First-principles data

1. AlB2-type uranium diboride: DFT (PBE) m_spin(U) 0.00 μB
2. uranium tetraboride (UB4) [P4/mbm, No. 127]: r2SCAN meta-GGA m_spin(U) 1.85 μB